Calculated properties

[DFT (r2SCAN)] Fe-Ni-Ir compound Fe2Ni2Ir (C2/m): stiffness matrix element C46 = -2.5 GPa
[DFT (r2SCAN)] Zr2NiPdAg2In2 (P-4m2): number of electrons in occupied 4d states per Ag atom = 9.7, silver 4d band centre (filled states only, Fermi level at zero) = -5.64 eV, number of electrons in occupied 5s states per In atom = 1.2, indium 5s band centre (filled states only, Fermi level at zero) = -6.47 eV, number of electrons in occupied 5p states per In atom = 2.7, indium 5p band centre (filled states only, Fermi level at zero) = -2.91 eV
[hybrid DFT (HSE06)] Fe-Ni-Zn compound Fe2Ni7Zn2 (P-1): computed E_g = 0.00 eV
[DFT (r2SCAN)] monazite-type plutonium(III) orthophosphate: volume per atom = 12.3 Å3/atom